Compound & Space group & System & expt. & Theory & net magnetization [μB/atom] \\
\hline
MnNiF6 & R-3 & - & saturation moment per atom 0.569 μB (LiSbF6 type, 4.2 K, magnetization vs 1/H) & sX-LDA & 0.62 \\
CsLiNaNiO2 & #119 & - & - & PBEsol+SOC & 0.17 \\
C6H23N3NiO7Se & P-1 & - & - & rVV10+U & 0.05 \\
Zr2IrCo & R-3m & on the lattice of Ti2IrCo & - & HSE12s & 0.00 \\